{"compound": "HoMn12", "space_group": "I-4m2", "method": "DFT (r2SCAN)", "volume [Å³/atom]": 16}
{"compound": "RhFeNb6", "space_group": "I4/mmm", "method": "DFT (r2SCAN)", "resistivity times mean free path along worst axis [×10⁻¹⁶ Ω m²]": 17.4}
{"compound": "YBaBr4", "space_group": "C2/c", "method": "r2SCAN+rVV10", "electrons per atom (filled shells, Ba 5p)": 5.7, "band centre from the Fermi level (filled shells, Ba 5p) [eV]": -16.08, "electrons per atom (filled shells, Y 4d)": 1.8, "band centre from the Fermi level (filled shells, Y 4d) [eV]": -4.15, "electrons per atom (filled shells, Br 4p)": 5.6, "band centre from the Fermi level (filled shells, Br 4p) [eV]": -6.27}
{"compound": "Sc2Pt3In2", "space_group": "C2/m", "method": "DFT (r2SCAN)", "colour CIELAB (L*)": 77, "colour CIELAB (a*)": 2, "colour CIELAB (b*)": 2, "colour CIELAB (C*)": 3}